DFT results

Lu3ScN2O3 (space group Cm); DFT-LDA (remark: doubtful: it includes the strain energy of another functional's geometry); mixing enthalpy with respect to C2/m Lu4N2O3 and C2/m Sc4N2O3: 4.901 meV atom⁻¹